DFT results

When Hf4CuN2 (Cmcm) is calculated with DFT-r2SCAN, the net magnetic moment is 0.00 μB/atom.
We ran r2SCAN+rVV10 on hexagonal Nd2O3 (remark: 4f moments left out) and found that its net magnetic moment is 0.00 μB/atom.
When Hf3TaAl2C2 (P3m1) is calculated with DFT-r2SCAN, the net magnetic moment is 0.00 μB/atom.
When LiNbO3-type LiUO3 is calculated with r2SCAN+U, the net magnetic moment is 0.00 μB/atom.
We ran r2SCAN+rVV10 on Al2GeTe (I-42d) and found that its net magnetic moment is 0.00 μB/atom.
When YAlTeO6 (P-31c) is calculated with DFT-r2SCAN, the net magnetic moment is 0.00 μB/atom.
We ran rev-vdW-DF2 on ordered TlSe0.5S0.5 (Fmmm) and found that its net magnetic moment is 0.00 μB/atom.
When Cu2HgO2 (P4_32_12) is calculated with DFT-r2SCAN, the net magnetic moment is 0.00 μB/atom.
When Tb3CuO6 (P-1) is calculated with r2SCAN+U (remark: 4f moments left out), the net magnetic moment is 0.00 μB/atom.
We ran r2SCAN+U on Ni(BF4)F (C2/c) and found that its net magnetic moment is 0.00 μB/atom.
We ran DFT-r2SCAN on Ta2NiB2 (P4/mbm) and found that its net magnetic moment is 0.00 μB/atom.
We ran DFT-r2SCAN on BaAg2Zn3 (P6/mmm) and found that its net magnetic moment is 0.00 μB/atom.
When Mn3Pt7 (C2/m) is calculated with DFT-r2SCAN, the net magnetic moment is 0.00 μB/atom.
When ThCr2Si2-type KNi2Se2 (I4/mmm) is calculated with DFT-r2SCAN, the net magnetic moment is 0.47 μB/atom.
We ran DFT-r2SCAN on Tm4Pd3Ge (Pmm2) (remark: 4f moments left out) and found that its net magnetic moment is 0.00 μB/atom.
We ran DFT-HSE06 on BaCuSiTe3 (Pc) and found that its net magnetic moment is 0.00 μB/atom.
When MgSc2O4 (Pnma) is calculated with DFT-r2SCAN, the net magnetic moment is 0.00 μB/atom.
We ran r2SCAN+U on MnSeO3 (Pnma) and found that its net magnetic moment is 0.00 μB/atom.
When Sm2Ru (Pnma) is calculated with DFT-r2SCAN (remark: 4f moments left out), the net magnetic moment is 0.00 μB/atom.
When monoclinic CaGa2O4 is calculated with DFT-r2SCAN, the net magnetic moment is 0.00 μB/atom.
We ran DFT-PBEsol on YNiAl4 (Cmcm) and found that its net magnetic moment is 0.00 μB/atom.
We ran r2SCAN+rVV10 on SnO2 (P-3m1) and found that its net magnetic moment is 0.00 μB/atom.
We ran DFT-r2SCAN on LiB6 (Pm-3m) and found that its net magnetic moment is 0.00 μB/atom.
When ordered BeSiAs1.5P0.5 (C2) is calculated with DFT-r2SCAN, the net magnetic moment is 0.00 μB/atom.